At the TASK on r2SCAN+rVV10 geometries level, 2H-WS2 (P63/mmc) with Ge on 2.08% of the S sites (7.7×10²⁰ cm⁻³) (bulk layered crystal, periodic array of neutral dopants, at the undoped r2SCAN+rVV10 lattice, site symmetry 3m, no spin-orbit coupling) (remark: not checked against measurements) shows a computed band gap of the undoped host of 1.373 eV.
According to B2GP-PLYP-D3(BJ)//ωB97X-D3(BJ), gaseous S(OiPr)2 (name: diisopropoxosulfur) (remark: not checked against measurements) has a vertical ionization energy of 8.24 eV, an adiabatic ionization energy of 7.55 eV, an adiabatic electron affinity of 0.19 eV and an anion vertical detachment energy of 2.37 eV.